Relaxed structures from a DFT study of CoCp(CO)2 adsorbed on Si-terminated CoSi2(111) precovered with 6.1 Co per nm²

They can include metastable forms and reference structures, such as a clean host or a free molecule. Learned potentials proposed many of the starting structures, and made any amorphous part.

A slab (C7Co58H5O2Si96), relaxed in rev-vdW-DF2 with the first 72 atoms held:
168
Lattice="13.1029 0 0 -6.5515 11.3475 0 0 0 30" pbc="T T F"
Si 4.368 0 6
Si 10.919 0 6
Si 1.092 1.891 6
Si 7.643 1.891 6
Si -2.184 3.783 6
Si 4.368 3.783 6
Si 1.092 5.674 6
Si 7.643 5.674 6
Si -2.184 7.565 6
Si 4.368 7.565 6
Si -5.46 9.456 6
Si 1.092 9.456 6
Co 2.184 0 6.772
Co 8.735 0 6.772
Co -1.092 1.891 6.772
Co 5.46 1.891 6.772
Co 2.184 3.783 6.772
Co 8.735 3.783 6.772
Co -1.092 5.674 6.772
Co 5.459 5.674 6.772
Co -4.368 7.565 6.772
Co 2.184 7.565 6.772
Co -1.092 9.456 6.772
Co 5.459 9.456 6.772
Si 0 0 7.544
Si 6.551 0 7.544
Si 3.276 1.891 7.544
Si 9.827 1.891 7.544
Si 0 3.783 7.544
Si 6.551 3.783 7.544
Si -3.276 5.674 7.544
Si 3.276 5.674 7.544
Si 0 7.565 7.544
Si 6.551 7.565 7.544
Si -3.276 9.456 7.544
Si 3.276 9.456 7.544
Si 2.184 0 9.088
Si 8.735 0 9.088
Si -1.092 1.891 9.088
Si 5.46 1.891 9.088
Si 2.184 3.783 9.088
Si 8.735 3.783 9.088
Si -1.092 5.674 9.088
Si 5.459 5.674 9.088
Si -4.368 7.565 9.088
Si 2.184 7.565 9.088
Si -1.092 9.456 9.088
Si 5.459 9.456 9.088
Co 0 0 9.861
Co 6.551 0 9.861
Co 3.276 1.891 9.861
Co 9.827 1.891 9.861
Co 0 3.783 9.861
Co 6.551 3.783 9.861
Co -3.276 5.674 9.861
Co 3.276 5.674 9.861
Co 0 7.565 9.861
Co 6.551 7.565 9.861
Co -3.276 9.456 9.861
Co 3.276 9.456 9.861
Si 4.368 0 10.633
Si 10.919 0 10.633
Si 1.092 1.891 10.633
Si 7.643 1.891 10.633
Si -2.184 3.783 10.633
Si 4.368 3.783 10.633
Si 1.092 5.674 10.633
Si 7.643 5.674 10.633
Si -2.184 7.565 10.633
Si 4.368 7.565 10.633
Si -5.46 9.456 10.633
Si 1.092 9.456 10.633
Si 3.268 1.862 12.18
Si 9.824 1.891 12.18
Si -0.015 3.763 12.18
Si 6.547 3.76 12.17
Si 3.271 5.665 12.177
Si 9.831 5.652 12.181
Si -0.002 7.556 12.167
Si 6.537 7.551 12.178
Si -3.276 9.446 12.178
Si 3.27 9.44 12.176
Si -0.022 11.335 12.18
Si 6.536 11.33 12.167
Co 1.075 1.862 12.946
Co 7.634 1.883 12.947
Co 4.37 3.767 12.932
Co 1.078 5.668 12.937
Co 7.634 5.651 12.933
Co -2.171 7.554 12.945
Co 1.082 9.446 12.941
Co 7.636 9.456 12.938
Co 4.363 11.341 12.941
Co 10.921 3.772 12.983
Co 4.361 7.554 12.969
Co -2.194 11.329 12.983
Si 8.725 0.001 13.743
Si 2.177 3.769 13.713
Si 8.736 7.555 13.712
Si 5.448 9.443 13.748
Si 5.453 1.867 13.761
Si 11.997 1.889 13.778
Si 8.745 3.767 13.761
Si -1.101 5.653 13.772
Si 5.448 5.676 13.753
Si 2.187 7.56 13.75
Si -1.097 9.457 13.777
Si -4.358 11.337 13.776
Si 1.087 1.888 15.181
Si 7.636 1.88 15.208
Si 4.341 3.759 15.159
Si 1.095 5.639 15.168
Si 7.651 5.67 15.16
Si -2.2 7.553 15.18
Si 7.65 9.418 15.167
Si 1.097 9.471 15.174
Si 4.331 11.338 15.172
Si 10.918 3.758 15.305
Si 4.355 7.56 15.277
Si -2.182 11.322 15.303
Co 2.177 3.761 16.009
Co 8.733 7.544 16.008
Co 8.711 0.014 16.081
Co 11.989 1.837 16.136
Co 5.468 1.872 16.096
Co 8.72 3.751 16.098
Co -1.098 5.653 16.121
Co 5.44 5.676 16.089
Co 2.152 7.56 16.084
Co -1.061 9.431 16.136
Co 5.454 9.468 16.081
Co -4.37 11.327 16.125
Si -0.051 3.75 16.841
Si 6.484 7.565 16.844
Si 3.279 9.422 16.766
Si -3.247 9.469 16.845
Si 3.309 1.835 16.867
Si 9.833 1.919 16.913
Si 9.838 5.6 16.866
Si 3.287 5.722 16.852
Si -0.051 11.342 16.912
Si 6.544 3.772 17.045
Si 0.008 7.564 17.245
Si 6.526 11.327 17.248
Co 1.117 1.898 17.401
Co 4.319 3.792 17.372
Co 1.101 5.618 17.387
Co 7.64 5.71 17.374
Co -2.225 7.532 17.4
Co 7.664 9.409 17.386
Co 1.134 9.491 17.505
Co 4.294 11.315 17.504
Co 7.656 1.845 17.596
Co 2.24 11.223 18.861
C 1.653 9.39 19.26
C 4.114 10.801 19.257
C 6.899 1.735 19.528
H 5.906 2.184 19.517
C 8.143 2.449 19.526
H 8.258 3.532 19.51
C 7.161 0.44 20.166
C 9.13 1.571 20.165
O 1.68 8.736 20.241
O 4.67 10.442 20.233
H 10.158 1.865 20.372
H -0.163 11.049 20.376
C 8.468 0.445 20.739
H 2.322 11.087 21.461

A slab (C7Co58H5O2Si96), relaxed in rev-vdW-DF2 with the first 72 atoms held:
168
Lattice="13.1029 0 0 -6.5515 11.3475 0 0 0 30" pbc="T T F"
Si 4.368 0 6
Si 10.919 0 6
Si 1.092 1.891 6
Si 7.643 1.891 6
Si -2.184 3.783 6
Si 4.368 3.783 6
Si 1.092 5.674 6
Si 7.643 5.674 6
Si -2.184 7.565 6
Si 4.368 7.565 6
Si -5.46 9.456 6
Si 1.092 9.456 6
Co 2.184 0 6.772
Co 8.735 0 6.772
Co -1.092 1.891 6.772
Co 5.46 1.891 6.772
Co 2.184 3.783 6.772
Co 8.735 3.783 6.772
Co -1.092 5.674 6.772
Co 5.459 5.674 6.772
Co -4.368 7.565 6.772
Co 2.184 7.565 6.772
Co -1.092 9.456 6.772
Co 5.459 9.456 6.772
Si 0 0 7.544
Si 6.551 0 7.544
Si 3.276 1.891 7.544
Si 9.827 1.891 7.544
Si 0 3.783 7.544
Si 6.551 3.783 7.544
Si -3.276 5.674 7.544
Si 3.276 5.674 7.544
Si 0 7.565 7.544
Si 6.551 7.565 7.544
Si -3.276 9.456 7.544
Si 3.276 9.456 7.544
Si 2.184 0 9.088
Si 8.735 0 9.088
Si -1.092 1.891 9.088
Si 5.46 1.891 9.088
Si 2.184 3.783 9.088
Si 8.735 3.783 9.088
Si -1.092 5.674 9.088
Si 5.459 5.674 9.088
Si -4.368 7.565 9.088
Si 2.184 7.565 9.088
Si -1.092 9.456 9.088
Si 5.459 9.456 9.088
Co 0 0 9.861
Co 6.551 0 9.861
Co 3.276 1.891 9.861
Co 9.827 1.891 9.861
Co 0 3.783 9.861
Co 6.551 3.783 9.861
Co -3.276 5.674 9.861
Co 3.276 5.674 9.861
Co 0 7.565 9.861
Co 6.551 7.565 9.861
Co -3.276 9.456 9.861
Co 3.276 9.456 9.861
Si 4.368 0 10.633
Si 10.919 0 10.633
Si 1.092 1.891 10.633
Si 7.643 1.891 10.633
Si -2.184 3.783 10.633
Si 4.368 3.783 10.633
Si 1.092 5.674 10.633
Si 7.643 5.674 10.633
Si -2.184 7.565 10.633
Si 4.368 7.565 10.633
Si -5.46 9.456 10.633
Si 1.092 9.456 10.633
Si 3.284 1.871 12.178
Si 9.821 1.888 12.18
Si -0.014 3.775 12.181
Si 6.546 3.766 12.17
Si 3.272 5.661 12.179
Si 9.822 5.657 12.178
Si 6.537 7.546 12.181
Si -0.004 7.553 12.171
Si 3.27 9.428 12.179
Si -3.273 9.45 12.179
Si -0.009 11.334 12.179
Si 6.544 11.336 12.163
Co 1.094 1.877 12.922
Co 4.376 3.773 12.949
Co 7.633 5.648 12.948
Co 1.085 5.677 12.95
Co -2.178 7.554 12.943
Co 7.636 9.451 12.932
Co 4.362 11.332 12.933
Co 7.631 1.888 12.952
Co 10.91 3.781 12.969
Co 4.36 7.543 12.971
Co 1.08 9.437 12.952
Co -2.177 11.336 12.976
Si 12.003 1.89 13.72
Si 2.176 3.771 13.727
Si 8.728 7.559 13.719
Si 5.447 9.438 13.737
Si -4.358 11.341 13.737
Si 2.187 11.339 13.736
Si 5.448 1.874 13.776
Si 8.747 3.774 13.775
Si -1.1 5.656 13.768
Si 5.45 5.676 13.775
Si 2.198 7.558 13.776
Si -1.102 9.458 13.773
Si 1.089 1.888 15.165
Si 7.655 1.854 15.181
Si 4.326 3.76 15.185
Si 1.108 5.653 15.185
Si 7.656 5.669 15.181
Si -2.215 7.546 15.176
Si 7.646 9.427 15.176
Si 1.117 9.466 15.182
Si 4.334 11.332 15.19
Si 10.905 3.782 15.284
Si 4.354 7.536 15.288
Si -2.168 11.336 15.291
Co 11.998 1.868 16.016
Co 2.152 3.733 16.04
Co 8.71 7.577 16.026
Co 5.446 9.439 16.049
Co 5.442 1.876 16.122
Co 8.739 3.763 16.125
Co 5.452 5.642 16.117
Co -1.098 5.665 16.109
Co 2.192 7.556 16.129
Co -1.096 9.437 16.113
Co -4.369 11.342 16.056
Co 2.214 11.334 16.059
Si -0.049 3.754 16.813
Si 6.497 7.565 16.832
Si -3.274 9.485 16.831
Si 6.557 11.32 16.826
Si 3.261 1.833 16.892
Si 9.876 1.891 16.89
Si 9.838 5.635 16.855
Si 3.282 5.684 16.855
Si 3.321 9.44 16.907
Si -0.034 11.335 16.864
Si 6.536 3.781 17.207
Si -0.01 7.534 17.199
Co 7.652 1.869 17.387
Co 4.312 3.76 17.412
Co 1.096 5.616 17.406
Co 7.649 5.707 17.4
Co -2.233 7.569 17.399
Co 1.094 9.453 17.392
Co 1.033 1.879 17.528
Co 7.643 9.443 17.504
Co 10.966 0.003 17.598
Co 0.215 0.105 19.104
C 10.373 0.09 19.239
C 0.206 1.992 19.207
H 7.992 8.596 19.286
C -5.49 9.564 19.671
H -3.633 10.828 19.841
O -0.126 2.799 20.007
H 5.444 9.119 20.088
C -4.672 10.663 20.116
O 9.884 0.155 20.291
C 6.304 9.765 20.253
C 1.099 0.135 20.982
C 6.337 10.928 21.073
H 1.435 1.051 21.459
H 5.506 11.34 21.638

A slab (C7Co58H5O2Si96), relaxed in rev-vdW-DF2 with the first 72 atoms held:
168
Lattice="13.1029 0 0 -6.5515 11.3475 0 0 0 30" pbc="T T F"
Si 4.368 0 6
Si 10.919 0 6
Si 1.092 1.891 6
Si 7.643 1.891 6
Si -2.184 3.783 6
Si 4.368 3.783 6
Si 1.092 5.674 6
Si 7.643 5.674 6
Si -2.184 7.565 6
Si 4.368 7.565 6
Si -5.46 9.456 6
Si 1.092 9.456 6
Co 2.184 0 6.772
Co 8.735 0 6.772
Co -1.092 1.891 6.772
Co 5.46 1.891 6.772
Co 2.184 3.783 6.772
Co 8.735 3.783 6.772
Co -1.092 5.674 6.772
Co 5.459 5.674 6.772
Co -4.368 7.565 6.772
Co 2.184 7.565 6.772
Co -1.092 9.456 6.772
Co 5.459 9.456 6.772
Si 0 0 7.544
Si 6.551 0 7.544
Si 3.276 1.891 7.544
Si 9.827 1.891 7.544
Si 0 3.783 7.544
Si 6.551 3.783 7.544
Si -3.276 5.674 7.544
Si 3.276 5.674 7.544
Si 0 7.565 7.544
Si 6.551 7.565 7.544
Si -3.276 9.456 7.544
Si 3.276 9.456 7.544
Si 2.184 0 9.088
Si 8.735 0 9.088
Si -1.092 1.891 9.088
Si 5.46 1.891 9.088
Si 2.184 3.783 9.088
Si 8.735 3.783 9.088
Si -1.092 5.674 9.088
Si 5.459 5.674 9.088
Si -4.368 7.565 9.088
Si 2.184 7.565 9.088
Si -1.092 9.456 9.088
Si 5.459 9.456 9.088
Co 0 0 9.861
Co 6.551 0 9.861
Co 3.276 1.891 9.861
Co 9.827 1.891 9.861
Co 0 3.783 9.861
Co 6.551 3.783 9.861
Co -3.276 5.674 9.861
Co 3.276 5.674 9.861
Co 0 7.565 9.861
Co 6.551 7.565 9.861
Co -3.276 9.456 9.861
Co 3.276 9.456 9.861
Si 4.368 0 10.633
Si 10.919 0 10.633
Si 1.092 1.891 10.633
Si 7.643 1.891 10.633
Si -2.184 3.783 10.633
Si 4.368 3.783 10.633
Si 1.092 5.674 10.633
Si 7.643 5.674 10.633
Si -2.184 7.565 10.633
Si 4.368 7.565 10.633
Si -5.46 9.456 10.633
Si 1.092 9.456 10.633
Si 3.267 1.876 12.179
Si 9.818 1.879 12.18
Si -0.021 3.756 12.178
Si 6.543 3.768 12.172
Si 9.82 5.649 12.183
Si 3.278 5.663 12.178
Si -0.009 7.55 12.164
Si 6.544 7.552 12.178
Si 3.278 9.44 12.179
Si -3.282 9.453 12.182
Si -0.02 11.346 12.179
Si 6.543 11.335 12.171
Co 1.082 5.656 12.921
Co 7.629 5.654 12.947
Co -2.187 7.553 12.941
Co 1.082 9.449 12.921
Co 7.631 9.455 12.946
Co 4.354 0.003 12.97
Co 1.081 1.867 12.954
Co 7.633 1.893 12.953
Co 4.372 3.767 12.95
Co 10.905 3.757 12.97
Co 4.377 7.554 12.965
Co 4.372 11.341 12.95
Si 2.176 3.776 13.733
Si -1.105 5.651 13.729
Si 2.19 7.555 13.703
Si 8.735 7.557 13.731
Si -1.104 9.461 13.73
Si 2.176 11.337 13.732
Si 5.451 1.872 13.779
Si 12.002 1.895 13.78
Si 8.746 3.774 13.778
Si 5.446 5.676 13.772
Si 5.446 9.44 13.769
Si -4.356 11.341 13.78
Si 1.099 1.9 15.192
Si 7.653 1.855 15.192
Si 4.333 3.766 15.184
Si 1.093 5.641 15.163
Si 7.641 5.673 15.177
Si -2.223 7.552 15.203
Si 7.638 9.429 15.175
Si 1.094 9.465 15.163
Si 4.333 11.337 15.185
Si 4.356 0.004 15.29
Si 10.906 3.752 15.292
Si 4.378 7.553 15.282
Co -1.11 5.65 16.041
Co -4.359 7.551 16.046
Co 2.182 7.551 15.991
Co -1.107 9.45 16.041
Co 5.458 1.87 16.126
Co 12.01 1.883 16.128
Co 2.158 3.801 16.05
Co 8.728 3.765 16.125
Co 5.439 5.66 16.117
Co 5.442 9.441 16.113
Co -4.371 11.333 16.126
Co 2.159 11.299 16.052
Si -0.038 7.549 16.747
Si -3.243 5.659 16.847
Si 3.288 1.851 16.86
Si 9.838 1.903 16.859
Si -0.044 3.811 16.904
Si 3.259 5.707 16.859
Si 6.49 7.553 16.884
Si -3.239 9.445 16.852
Si 3.26 9.398 16.857
Si -0.042 11.29 16.906
Si 6.549 3.761 17.193
Si 6.55 11.342 17.191
Co 7.646 1.83 17.416
Co 1.097 1.927 17.416
Co 4.33 3.782 17.402
Co 7.654 5.689 17.382
Co 7.658 9.418 17.381
Co 4.332 11.325 17.405
Co 1.088 5.74 17.529
Co 1.088 9.36 17.53
Co -2.145 7.552 17.622
Co 0.128 7.548 19.006
C 1.388 6.104 19.323
C 1.4 8.975 19.32
C -2.468 6.835 19.547
C -2.466 8.27 19.545
H -3.364 6.215 19.579
H -3.362 8.891 19.58
C -1.233 6.417 20.231
C -1.227 8.686 20.224
O 1.938 5.713 20.29
O 1.962 9.36 20.283
H -0.977 9.724 20.438
H -0.986 5.379 20.45
C -0.627 7.552 20.85
H 0.168 7.551 21.592

A slab (C7Co58H5O2Si96), relaxed in rev-vdW-DF2 with the first 72 atoms held:
168
Lattice="13.1029 0 0 -6.5515 11.3475 0 0 0 30" pbc="T T F"
Si 4.368 0 6
Si 10.919 0 6
Si 1.092 1.891 6
Si 7.643 1.891 6
Si -2.184 3.783 6
Si 4.368 3.783 6
Si 1.092 5.674 6
Si 7.643 5.674 6
Si -2.184 7.565 6
Si 4.368 7.565 6
Si -5.46 9.456 6
Si 1.092 9.456 6
Co 2.184 0 6.772
Co 8.735 0 6.772
Co -1.092 1.891 6.772
Co 5.46 1.891 6.772
Co 2.184 3.783 6.772
Co 8.735 3.783 6.772
Co -1.092 5.674 6.772
Co 5.459 5.674 6.772
Co -4.368 7.565 6.772
Co 2.184 7.565 6.772
Co -1.092 9.456 6.772
Co 5.459 9.456 6.772
Si 0 0 7.544
Si 6.551 0 7.544
Si 3.276 1.891 7.544
Si 9.827 1.891 7.544
Si 0 3.783 7.544
Si 6.551 3.783 7.544
Si -3.276 5.674 7.544
Si 3.276 5.674 7.544
Si 0 7.565 7.544
Si 6.551 7.565 7.544
Si -3.276 9.456 7.544
Si 3.276 9.456 7.544
Si 2.184 0 9.088
Si 8.735 0 9.088
Si -1.092 1.891 9.088
Si 5.46 1.891 9.088
Si 2.184 3.783 9.088
Si 8.735 3.783 9.088
Si -1.092 5.674 9.088
Si 5.459 5.674 9.088
Si -4.368 7.565 9.088
Si 2.184 7.565 9.088
Si -1.092 9.456 9.088
Si 5.459 9.456 9.088
Co 0 0 9.861
Co 6.551 0 9.861
Co 3.276 1.891 9.861
Co 9.827 1.891 9.861
Co 0 3.783 9.861
Co 6.551 3.783 9.861
Co -3.276 5.674 9.861
Co 3.276 5.674 9.861
Co 0 7.565 9.861
Co 6.551 7.565 9.861
Co -3.276 9.456 9.861
Co 3.276 9.456 9.861
Si 4.368 0 10.633
Si 10.919 0 10.633
Si 1.092 1.891 10.633
Si 7.643 1.891 10.633
Si -2.184 3.783 10.633
Si 4.368 3.783 10.633
Si 1.092 5.674 10.633
Si 7.643 5.674 10.633
Si -2.184 7.565 10.633
Si 4.368 7.565 10.633
Si -5.46 9.456 10.633
Si 1.092 9.456 10.633
Si 3.277 1.868 12.181
Si 9.824 1.89 12.181
Si -0.02 3.771 12.181
Si 6.549 3.771 12.164
Si 3.275 5.665 12.179
Si 9.824 5.655 12.171
Si -0.012 7.549 12.165
Si 6.534 7.551 12.179
Si 3.272 9.43 12.181
Si -3.278 9.452 12.178
Si -0.014 11.33 12.181
Si 6.541 11.338 12.168
Co 1.08 1.874 12.94
Co 7.63 1.888 12.938
Co 4.379 3.772 12.943
Co 1.083 5.673 12.94
Co 7.629 5.657 12.94
Co -2.181 7.558 12.941
Co 1.078 9.429 12.943
Co 7.629 9.461 12.937
Co 4.37 11.339 12.939
Co 10.912 3.774 12.987
Co 4.361 7.547 12.982
Co -2.184 11.334 12.982
Si 2.185 3.774 13.716
Si 8.733 7.552 13.709
Si 2.177 11.335 13.715
Si 5.449 1.871 13.768
Si 12 1.897 13.767
Si 8.738 3.784 13.76
Si -1.108 5.665 13.76
Si 5.459 5.675 13.778
Si 2.195 7.558 13.771
Si -1.106 9.45 13.777
Si 5.442 9.436 13.761
Si -4.353 11.344 13.764
Si 1.104 1.894 15.175
Si 7.641 1.853 15.164
Si 4.347 3.765 15.175
Si 1.109 5.643 15.163
Si 7.655 5.683 15.196
Si -2.219 7.548 15.195
Si 7.643 9.428 15.153
Si 1.094 9.457 15.177
Si 4.337 11.325 15.172
Si 10.903 3.791 15.308
Si 4.362 7.542 15.3
Si -2.181 11.329 15.3
Co 2.186 3.774 16.018
Co 8.727 7.551 15.998
Co 2.167 11.329 16.017
Co 5.454 1.872 16.118
Co 12.001 1.883 16.105
Co 8.687 3.789 16.096
Co 5.496 5.645 16.129
Co -1.093 5.709 16.096
Co 2.18 7.546 16.121
Co -1.109 9.397 16.129
Co 5.44 9.441 16.104
Co -4.368 11.343 16.108
Si 3.291 1.843 16.85
Si 9.823 1.92 16.817
Si -0.044 3.787 16.819
Si 6.508 7.55 16.828
Si -3.263 9.475 16.83
Si 9.864 5.588 16.902
Si 3.312 5.697 16.861
Si 3.288 9.408 16.851
Si -0.056 11.316 16.853
Si 13.082 0.012 17.181
Si 6.581 3.819 17.268
Si -0.068 7.546 17.28
Co 10.86 0.002 17.399
Co 1.101 1.932 17.403
Co 7.638 1.852 17.38
Co 4.349 3.763 17.398
Co 1.11 5.647 17.379
Co 7.64 9.441 17.35
Co 1.099 9.451 17.399
Co 7.7 5.773 17.584
Co -2.317 7.558 17.58
H 11.03 3.456 18.789
Co 9.642 5.984 19.211
C 7.728 6.503 19.271
C -2.963 7.905 19.265
C 10.667 4.15 19.544
H -0.709 5.552 19.808
H 8.571 3.447 19.914
C -1.71 5.24 20.1
O 7.075 6.997 20.122
O -3.078 8.718 20.114
C 9.381 4.133 20.155
C 9.337 5.18 21.141
C -2.529 5.86 21.106
H -2.261 6.731 21.697
H 8.484 5.435 21.763
